First-principles data

Calculations on an O atom (bonded to 4 Ga; 2.57 Å from the defect) at interstitial H (charge -1; as H on metal; nearest metals Ga at 1.7 Å, Ga at 1.8 Å, Zn at 2.7 Å, Zn at 3.0 Å and Ga at 3.1 Å) in amorphous Ga-Zn oxide (Ga:Zn = 2:1) with HSE06 on r2SCAN geometries (remark: such values missed their lab check; a learned potential made the glass; usually not the lowest form at this charge) yield a quadrupole coupling C_Q of ¹⁷O of 3.14 MHz.
With HSE06 on r2SCAN geometries, we obtain for an O atom (bonded to 3 In; 3.63 Å from the defect) at interstitial H (charge +1; as a hydroxyl; nearest metals In at 2.7 Å, In at 2.7 Å, In at 2.8 Å, In at 2.9 Å and In at 3.0 Å) in a-InGaO (In:Ga = 3:1) (remark: such values missed their lab check; a learned potential made the glass; includes a lasting rearrangement of the glass) a quadrupole coupling C_Q of ¹⁷O of 4.10 MHz.